{"compound": "O vacancy with added NH near the interface of amorphous HfO2 on amorphous In2O3", "system": "depth in a-HfO2 = 1.0 Å, relative to interface 1", "method": "HISS", "remark": "one site in one model; the passivant doesn't stay bonded at the defect; its depth differs with its charge; the same calculation in HSE06 missed its lab check", "thermodynamic transition level ε(+4/+3) relative to the valence band maximum of amorphous In2O3 [eV]": 1.77, "thermodynamic transition level ε(+3/+1) relative to the valence band maximum of amorphous In2O3 [eV]": 1.97}